Calculations on InBr3 in C2/m with r2SCAN+rVV10 yield a mean onsite force constant of the indium atoms of 131 N/m and a mean onsite force constant of the bromine atoms of 71 N/m. Calculations on double perovskite Ba2MnMoO6 in Fm-3m with r2SCAN+U yield a mean onsite force constant of the barium atoms of 99 N/m, a mean onsite force constant of the manganese atoms of 125 N/m, a mean onsite force constant of the molybdenum atoms of 514 N/m and a mean onsite force constant of the oxygen atoms of 164 N/m. With r2SCAN, we obtain for Cu2GeS3 in Cmc21 a mean onsite force constant of the copper atoms of 67 N/m, a mean onsite force constant of the germanium atoms of 216 N/m and a mean onsite force constant of the sulfur atoms of 154 N/m. With r2SCAN, we obtain for the copper gold sulfide CuAuS₄ in P2/c, No. 13 a mean onsite force constant of the copper atoms of 64 N/m, a mean onsite force constant of the gold atoms of 194 N/m and a mean onsite force constant of the sulfur atoms of 157 N/m. With r2SCAN+rVV10, we obtain for the cesium manganese arsenide CsMnAs in P4/nmm, No. 129 a mean onsite force constant of the cesium atoms of 38 N/m, a mean onsite force constant of the manganese atoms of 91 N/m and a mean onsite force constant of the arsenic atoms of 103 N/m. Calculations on Ca₆N₂Se₃ in R3̄c, No. 167 with r2SCAN yield a mean onsite force constant of the calcium atoms of 101 N/m, a mean onsite force constant of the nitrogen atoms of 140 N/m and a mean onsite force constant of the selenium atoms of 72 N/m. Calculations on the titanium tantalum oxide TiTaO₄ in I4₁md, No. 109 with r2SCAN+U yield a mean onsite force constant of the titanium atoms of 248 N/m, a mean onsite force constant of the tantalum atoms of 435 N/m and a mean onsite force constant of the oxygen atoms of 218 N/m. With r2SCAN+rVV10, we obtain for SnN2Se2 in C2/m a mean onsite force constant of the tin atoms of 164 N/m, a mean onsite force constant of the nitrogen atoms of 796 N/m and a mean onsite force constant of the selenium atoms of 105 N/m. Calculations on TiAu4 in I4/m with r2SCAN yield a mean onsite force constant of the titanium atoms of 109 N/m and a mean onsite force constant of the gold atoms of 119 N/m. With r2SCAN+rVV10, we obtain for SnGeSe₂ in Pmn2₁, No. 31 a mean onsite force constant of the tin atoms of 77 N/m, a mean onsite force constant of the germanium atoms of 82 N/m and a mean onsite force constant of the selenium atoms of 90 N/m. With r2SCAN, we obtain for Zn₂AlAsO₆ in C2/c, No. 15 a mean onsite force constant of the zinc atoms of 189 N/m, a mean onsite force constant of the aluminum atoms of 320 N/m, a mean onsite force constant of the arsenic atoms of 580 N/m and a mean onsite force constant of the oxygen atoms of 274 N/m. With r2SCAN, we obtain for the manganese vanadium selenide Mn₂VSe₄ in C2/m, No. 12 a mean onsite force constant of the manganese atoms of 90 N/m, a mean onsite force constant of the vanadium atoms of 101 N/m and a mean onsite force constant of the selenium atoms of 96 N/m. With r2SCAN+U, we obtain for Mn2(SO4)3 in R-3 a mean onsite force constant of the manganese atoms of 286 N/m, a mean onsite force constant of the sulfur atoms of 1162 N/m and a mean onsite force constant of the oxygen atoms of 362 N/m. With r2SCAN+rVV10, we obtain for the cesium rubidium arsenide Cs₂RbAs in P6₃/mmc, No. 194 a mean onsite force constant of the cesium atoms of 22 N/m, a mean onsite force constant of the rubidium atoms of 24 N/m and a mean onsite force constant of the arsenic atoms of 32 N/m. Calculations on GdScS3 in Pnma with r2SCAN yield a mean onsite force constant of the gadolinium atoms of 111 N/m, a mean onsite force constant of the scandium atoms of 144 N/m and a mean onsite force constant of the sulfur atoms of 112 N/m. Calculations on the barium tin telluride Ba₂SnTe₃ in P3̄m1, No. 164 with r2SCAN+rVV10 yield a mean onsite force constant of the barium atoms of 62 N/m, a mean onsite force constant of the tin atoms of 30 N/m and a mean onsite force constant of the tellurium atoms of 54 N/m. With r2SCAN+rVV10, we obtain for CdGaSbTe in R3m, No. 160 a mean onsite force constant of the cadmium atoms of 86 N/m, a mean onsite force constant of the gallium atoms of 118 N/m, a mean onsite force constant of the antimony atoms of 136 N/m and a mean onsite force constant of the tellurium atoms of 116 N/m. With r2SCAN, we obtain for Cu₂B₂SeS₃ in C2, No. 5 a mean onsite force constant of the copper atoms of 85 N/m, a mean onsite force constant of the boron atoms of 205 N/m, a mean onsite force constant of the selenium atoms of 217 N/m and a mean onsite force constant of the sulfur atoms of 226 N/m. Calculations on KH₃Cl₄ in R3̄c, No. 167 with r2SCAN yield a mean onsite force constant of the potassium atoms of 21 N/m, a mean onsite force constant of the hydrogen atoms of 103 N/m and a mean onsite force constant of the chlorine atoms of 111 N/m. With r2SCAN, we obtain for the Ho-Mn-Sn compound HoMn₆Sn₆ in P6/mmm, No. 191 a mean onsite force constant of the holmium atoms of 88 N/m, a mean onsite force constant of the manganese atoms of 99 N/m and a mean onsite force constant of the tin atoms of 103 N/m. Calculations on the magnesium gallium aluminum sulfide MgGaAlS₄ in I4̄, No. 82 with r2SCAN yield a mean onsite force constant of the magnesium atoms of 108 N/m, a mean onsite force constant of the gallium atoms of 186 N/m, a mean onsite force constant of the aluminum atoms of 215 N/m and a mean onsite force constant of the sulfur atoms of 152 N/m. With r2SCAN, we obtain for the copper zinc manganese selenide CuZn₂MnSe₄ in I4̄2m, No. 121 a mean onsite force constant of the copper atoms of 79 N/m, a mean onsite force constant of the zinc atoms of 93 N/m, a mean onsite force constant of the manganese atoms of 117 N/m and a mean onsite force constant of the selenium atoms of 126 N/m. With r2SCAN, we obtain for NiAsSe in P2₁3, No. 198 a mean onsite force constant of the nickel atoms of 141 N/m, a mean onsite force constant of the arsenic atoms of 147 N/m and a mean onsite force constant of the selenium atoms of 141 N/m. Calculations on Ag₃VSe₃S in R3m, No. 160 with r2SCAN+rVV10 yield a mean onsite force constant of the silver atoms of 77 N/m, a mean onsite force constant of the vanadium atoms of 250 N/m, a mean onsite force constant of the selenium atoms of 134 N/m and a mean onsite force constant of the sulfur atoms of 153 N/m.